Computed values

derived from strained cells' stresses (r²SCAN+rVV10) gives TlScS2 [R-3m] (temperature: 600, bands: hse06, carriers: electrons, doping: 19) a speed of longitudinal sound of 4.3 km/s. derived from strained cells' stresses (r²SCAN+rVV10) predicts that GeHfTe₄ [Cmc2₁] (temperature: 600, bands: hse06, carriers: holes, doping: 19) has a speed of longitudinal sound of 2.8 km/s.